DFT results

Formula & Space group & Method & Site-projected magnetic moment of Eu [Bohr magnetons] \\
\hline
Na2EuGe6O14 & C2 & r²SCAN & 6.63 \\